Calculated properties

Ta2O5 (tantala) in Pbam
functional: DFT (PBEsol)
conduction-band effective mass: 0.69 mₑ

LiVRhTl in F-43m
functional: vdW-DF-C09
conduction-band effective mass: 0.59 mₑ

C6H10N2O4 in Ibam, at 4 GPa
functional: rVV10
conduction-band effective mass: 2.87 mₑ

C8H6N2O2S4 in P-1, 3 GPa
functional: r2SCAN+D3(BJ)
conduction-band effective mass: 0.61 mₑ

Bi2SO5 in P1, 5 GPa
functional: mBJ
conduction-band effective mass: 0.81 mₑ

WSe2 in P-6m2
functional: r2SCAN+rVV10
conduction-band effective mass: 0.53 mₑ

Mg7Se6Te in R3m
functional: mBEEF
conduction-band effective mass: 0.24 mₑ

C32H30O8S2 in P-1
functional: v2-sregTM
remark: doubtful: the result may have an error that comes from the set-up or the analysis
conduction-band effective mass: 4.19 mₑ

ZrSiC2 in P3m1
functional: DFT (r2SCAN)
conduction-band effective mass: 0.33 mₑ

PbZrO3 (PZO) in R-3c, +1.5% [1-100]/[0001] shear strain
functional: WC
conduction-band effective mass: 0.36 mₑ

Mg2NiO4 in Cmmm
functional: DFT (r2SCAN)
remark: doubtful
conduction-band effective mass: 0.82 mₑ

Ba2LaNbO6 in C2/m, +4.5% [010]/[100] shear strain
functional: DFT (PBEsol)
remark: doubtful
conduction-band effective mass: 0.80 mₑ

RbPbRhF6 in F-43m, 4 GPa
functional: hybrid DFT (HSE06)
conduction-band effective mass: 0.71 mₑ

HfSSe in C2/m, 3 GPa
functional: rev-vdW-DF2
remark: doubtful: the gap is so narrow that the bands may be inverted
conduction-band effective mass: 0.43 mₑ

C6H6BrN in P2_1/m, 3 GPa
functional: rVV10
remark: doubtful: two programs disagree under rVV10
conduction-band effective mass: 2.86 mₑ

UH2O4 in Cmce, +3% biaxial strain in the (100) plane
functional: r2SCAN+D3(BJ)
conduction-band effective mass: 4.45 mₑ

Li3MoO3H3 in R3
functional: DFT (r2SCAN)
remark: doubtful
conduction-band effective mass: 4.13 mₑ

carbon dioxide-III in Cmce, uniaxially strained by -2.4% along [100]
functional: r2SCAN-L
conduction-band effective mass: 0.74 mₑ

RbCuF6 in R-3m
functional: rSCAN
remark: doubtful
conduction-band effective mass: 3.76 mₑ

CBrAs in R3m, (0001) plane strained biaxially by -0.5%
functional: r2SCAN+D3(BJ)
remark: doubtful
conduction-band effective mass: 1.10 mₑ

CsSbF4 (cesium tetrafluoroantimonate(III)) in C2
functional: DFT (LDA)
conduction-band effective mass: 1.39 mₑ

YSc2AlN4 in C2/m, +2% biaxial strain in the (010) plane, other dimensions held
functional: DFT (r2SCAN)
conduction-band effective mass: 0.34 mₑ

Bi3AlO6 in R3, 9 GPa
functional: mBJ
conduction-band effective mass: 1.13 mₑ

Ba3SiO in Imma
functional: hybrid DFT (HSE06)
conduction-band effective mass: 0.20 mₑ

BiInO3 in Pna21, -1.6% uniaxial strain along [010]
functional: DFT (PBEsol)
conduction-band effective mass: 0.91 mₑ

C51H33Cl3O4S4 in P1
functional: HSE06+D3
conduction-band effective mass: 5.26 mₑ

Sc3InAlN5 in R3m
functional: DFT (PBEsol)
conduction-band effective mass: 0.45 mₑ

ScIn5B2N8 in P3m1
functional: TM
remark: doubtful: the gap is so narrow that the bands may be inverted
conduction-band effective mass: 0.07 mₑ

C10H10F6IN2P in C2/m, -1.5% (100) biaxial strain, out-of-plane dimension fixed
functional: HSE06+D3(BJ)
remark: doubtful
conduction-band effective mass: 2.17 mₑ

Ga2BN3 in Imm2, 7.5 GPa
functional: GAM
conduction-band effective mass: 0.29 mₑ

CaZrO3 (calcium zirconium oxide) in R-3c
functional: DFT (LDA)
conduction-band effective mass: 0.68 mₑ

NaSnF2Br in P2_1/m, with the lattice vectors of NaSnF2Cl
functional: DFT (PBEsol)
conduction-band effective mass: 0.63 mₑ